| formula | space group | system | functional | result |
|---|---|---|---|---|
| Fr$_{2}$TlAlF$_{6}$ | Fm$\bar{3}$m, No. 225 | (110) surface plane, 9.6 Å film | r²SCAN | conduction band minimum below the vacuum level 2.04 eV |
| SrNi2Ge | R-3m | (10-10) surface, 9.4 Å film | GGA-PBEsol | theoretical energy gap 0.00 eV |
| BiAlO$_{3}$ | Pcca, No. 54 | (001) surface plane, 4.9 Å film | r2SCAN+D4 | conduction band minimum below the vacuum level 2.41 eV |
| RaSb$_{2}$O$_{6}$ | P$\bar{3}$1m, No. 162 | (11$\bar{2}$0) surface plane, 8.0 Å film | HSE | theoretical direct band gap 3.950 eV |